Computed values

We ran r2SCAN+rVV10 on Rb2AlOHF5 (P2) and found that its magnetic moment is 0.0 μB per atom.
When O$_8$W$_3$Zn$_2$ (R3m) is calculated with r2SCAN+U, the magnetic moment is 0.0 μB per atom.